{"compound": "CsCdI₃ (caesium cadmium triiodide)", "space_group": "P1̄", "method": "DFT-HSE06", "calculated direct gap Eg^dir [eV]": 4.12, "calculated density [g/cc]": 3.60, "energy relative to the most stable decomposition products [meV atom⁻¹]": 14}
{"compound": "BaB₂O₃F₂", "space_group": "P3", "method": "DFT-PBE", "enthalpy of formation [eV per atom]": -2.93}